Calculated properties

Calculations on the (100) surface of Al8SbAs7 (F-43m) (ending in half a plane of Al over SbAs3, from the bulk band edges) with r2SCAN yield an ionization potential (IP) of 5.32 eV.